Calculated properties

Formula; Symmetry; Case; Functional; Remark; Result
Mg4As3 (magnesium arsenide); I-43d, no. 220; substitutional Ag on the Mg site (Ag_Mg), substituted fraction x = 1/16; PBEsol; -; ΔE_sub 0.69 eV
CuAl2-type AgIn2; -; substitutional W on the Ag site (W_Ag), substituted fraction x = 1/8; LDA; doubtful: it includes the strain energy of another functional's geometry; ΔE_sub 2.20 eV
BaGa2O4 (barium gallium oxide); Fd-3m, no. 227; -; MACE-MPA-0 (machine-learned potential); -; bulk elastic modulus 122 GPa
TaZn3 intermetallic; P6_3/mmc, no. 194; substitutional Mn on the Ta site (Mn_Ta) (site 2 of 2), substituted fraction x = 1/12; PBEsol; -; "density of states within about 0.4 eV of the Fermi energy 0.374 states/eV per atom; spin polarisation of the electronic states near the Fermi level 5.13 %; total magnetic moment per cell 1.875 μB; max. atomic spin moment ms 2.530 μB"
CaNiGe; P4/nmm; (100) surface, 12.4 Å film; LDA; -; E_vac − EF 3.52 eV
NaLiTiTeO6; R3, no. 146; -; MACE-MPA-0 (machine-learned potential); -; "single-crystal elastic constant C44 15.02 GPa; ω_max(Γ) of the simulation cell 659.4 cm^-1; mixing energy relative to Na2TiTeO6 and Li2TiTeO6 in the R3 structure 1.490 meV atom⁻¹; polycrystalline Poisson's ratio ν (Hill average) 0.233; polycrystalline longitudinal sound velocity 4.778 km s⁻¹; S-wave velocity of the polycrystalline material 2.819 km s⁻¹"
Au4In2SnSb (gold indium tin antimonide); I4/mmm, no. 139; -; MACE-MPA-0 (machine-learned potential); -; bulk elastic modulus 59 GPa
monoclinic wolframite-type CuWO4(001) surface; -; film 5.0 angstroms in thickness; HSE06; not the ground state; VBM depth below vacuum 8.66 eV
Cd3HgZn3S7 (cadmium mercury zinc sulfide); R3m, no. 160; neutral Cd-on-Zn antisite (Cd_Zn) (site 3 of 3), 42-atom supercell, referenced to the pure elements; SevenNet-0 (machine-learned potential); -; E_form 0.22 eV
BaIr2Ga5; C2/m; -; HSE06; -; cell volume per atom 20.6 Å³ per atom
InAl2NP2; I-4m2; neutral Al-on-P antisite, 30-atom cell, from the pure elements; r²SCAN; -; E_form 3.63 eV
LaNbMnGe2; I-4m2; (100) surface, 8.1 Å film; PBEsol; -; magnetic moment 0.38 Bohr magnetons per atom
Fe6Ga2B (iron gallium boride); P31m, no. 157; neutral Ga vacancy (V_Ga), 27-atom simulation cell; PBEsol; doubtful; total magnetic moment per cell 38.67 μB
Ba2MnO3 (barium manganese oxide); C2/c, no. 15; substitutional F on the O site (F_O) (site 2 of 4), substituted fraction x = 1/12; PBEsol; not the ground state; "total magnetic moment per cell 19 μB; max. atomic spin moment ms 3.776 μB"
KCuTe (potassium copper telluride); P6_3/mmc, no. 194; (11-20) surface, film 6.6 angstroms in thickness; HSE12s; -; calculated smallest direct gap 2.617 eV
Ru2B3; P63/mmc; Se substituting for B (6-fold site), 1 in 24; r2SCAN+SOC; -; density of states within about 0.4 eV of the Fermi energy 0.290 states/eV per atom
FeB4 (iron boride); Pnnm, no. 58; substitutional P on the B site (P_B) (6-fold site), doped with 6.25% phosphorus; PBEsol; -; "unit cell dimension a 4.630 Å; cell parameter along the b axis 5.330 Å; c-axis lattice parameter 2.994 Å; mean shortest interatomic distance from the doping site 1.879 Å; relative change in mean atomic volume 4.965 %"
Ni3Te2Se4(110) surface; C2/m, no. 12; film 7.2 angstroms in thickness; r²SCAN; -; "average nearest-neighbor distance 2.345 Å; slab thickness between the outermost nuclei 6.478 Å; shortest nearest-neighbor distance 2.235 Å"
Rb2YScS4; -; (11-20) film, about 8 Å thick, with K for the outermost Rb; MS0; -; electron affinity 2.05 eV
YAlCO(11-20) surface; R-3m, no. 166; film 6.9 angstroms in thickness; HSE06; -; calculated smallest direct gap 2.205 eV
InGeTe3; P-31m; sheet, 1 layer; LDA; -; electron band mass 0.10 m₀
YNiSiN(100) surface; P4/nmm, no. 129; film 3.6 angstroms in thickness; r²SCAN; -; density of states within about 0.2 eV of the Fermi energy 0.264 states/eV per atom
KNa2YCl6; R3; Se substituting for Cl (site 1 of 2), 1 in 18; RS-DDH; -; "calculated HOMO-LUMO gap 3.839 eV; total magnetic moment per cell 1 μB; max. atomic spin moment ms 0.720 μB"
Mo4MgAl19 intermetallic; P1, no. 1; close dopant pair; r²SCAN; -; closest separation of the Mg atom pair 2.771 Å
Ga8As7Sb; Pm; Fe substituting for Ga (site 3 of 8), 1 in 16; TASK; -; "total magnetic moment per cell 5 μB; max. atomic spin moment ms 3.687 μB"
Sc2Mo2C3 (scandium molybdenum carbide); C2/m, no. 12; -; PET-OMat-S (machine-learned potential); -; "Voigt–Reuss–Hill shear modulus 105.9 GPa; modulus of elasticity (Hill average) 261.7 GPa; polycrystalline Poisson's ratio ν (Hill average) 0.236; polycrystalline longitudinal sound velocity 7.291 km s⁻¹; S-wave velocity of the polycrystalline material 4.287 km s⁻¹; elastic Debye temperature θD 600.3 K"
CoPtAl2 intermetallic; P2_1, no. 4; -; PBEsol+DMFT; -; "maximum PM-phase persistent d-shell moment 0.452 μB; largest instantaneous d-shell magnetic moment 1.398 μB; m*/m_band 1.617"
LaPdAgSn2; P4/nmm; neutral Sn vacancy (4-fold site), 30-atom cell; r²SCAN; -; "average outward relaxation of the first-neighbor shell around the defect -0.043 Å; maximum atomic displacement in the host lattice 0.081 Å"
LiLaPtSn intermetallic; F-43m, no. 216; substitutional Ir on the Pt site (Ir_Pt), substituted fraction x = 1/8; PET-OMat-S (machine-learned potential); -; ΔE_sub 1.05 eV
InClBr2; C2, no. 5; sheet, 3-layer slab; HLE17; -; VBM depth below vacuum 9.13 eV
WMo3Se4Te4; -; neutral Te vacancy (V_Te) (site 2 of 4) in a sheet, 72-atom simulation cell; rMS-RPBEl; doubtful; VBM depth below vacuum 5.37 eV
ZrNb3V8; P3m1; Ta substituting for V (site 2 of 4), 1 in 24; r²SCAN; -; density of states within about 0.4 eV of the Fermi energy 1.143 states/eV per atom